Simulation summary

[r2SCAN] F-43m phase of InAs with Ca-for-In substitution at 6.25% of the In positions (doping level 1.1×10²¹ cm⁻³), periodic array of neutral dopants, at the undoped r2SCAN+rVV10 lattice, site symmetry -43m (remark: not checked against measurements): ⟨d_NN⟩ around Ca = 2.786 Å, Ca off-center displacement = 0.00 Å, average nearest-neighbor distance of the replaced atom in the undoped crystal = 2.634 Å